Simulation summary

ErPS [Pnma, #62] | DFT-r2SCAN (remark: 4f levels left out) | calculated direct gap E<sub>g</sub>^dir 0.34 eV
HoInSnCl<sub>6</sub> [P312, #149] | r2SCAN+rVV10 (remark: 4f levels left out) | calculated direct gap E<sub>g</sub>^dir 3.53 eV | calculated band gap in the presence of spin-orbit coupling 3.37 eV | calculated smallest direct gap including spin–orbit coupling (SOC) 3.47 eV
C<sub>20</sub>H<sub>20</sub>CuF<sub>6</sub>N<sub>4</sub>P [I-4, #82] | DFT-HSE06 | calculated direct gap E<sub>g</sub>^dir 3.29 eV | calculated band gap in the presence of spin-orbit coupling 3.26 eV
CaAgCl<sub>3</sub> [C2/m, #12] | DFT-HSE06 | calculated direct gap E<sub>g</sub>^dir 4.70 eV | calculated band gap in the presence of spin-orbit coupling 4.64 eV
Ge<sub>2</sub>Ta<sub>2</sub>O<sub>8</sub>(SO<sub>4</sub>) [Cc, #9] | DFT-HSE06 | calculated direct gap E<sub>g</sub>^dir 5.94 eV | calculated band gap in the presence of spin-orbit coupling 5.80 eV | calculated smallest direct gap including spin–orbit coupling (SOC) 5.84 eV
NaMgScBr6 [P-31c] | r2SCAN+rVV10 | calculated direct gap E<sub>g</sub>^dir 3.58 eV
alpha-BaZn<sub>2</sub>P<sub>2</sub> | DFT-HSE06 | calculated direct gap E<sub>g</sub>^dir 0.94 eV | calculated band gap in the presence of spin-orbit coupling 0.93 eV
InP5 [Pmc21] | DFT-HSE06 | calculated direct gap E<sub>g</sub>^dir 1.20 eV | calculated band gap in the presence of spin-orbit coupling 0.89 eV
KSr<sub>2</sub>AcS<sub>4</sub> [P2/m, #10] | DFT-HSE06 | calculated direct gap E<sub>g</sub>^dir 2.69 eV | calculated band gap in the presence of spin-orbit coupling 2.68 eV | calculated smallest direct gap including spin–orbit coupling (SOC) 2.68 eV
Rb2Ce2TiS6 [C2/m] | DFT-HSE06 | calculated direct gap E<sub>g</sub>^dir 2.10 eV
KCoZrS<sub>3</sub> [Cmcm, #63] | DFT-HSE06 | calculated direct gap E<sub>g</sub>^dir 1.04 eV
Cs<sub>3</sub>BP<sub>2</sub> [C2/c, #15] | DFT-HSE06 | calculated direct gap E<sub>g</sub>^dir 2.56 eV | calculated band gap in the presence of spin-orbit coupling 2.50 eV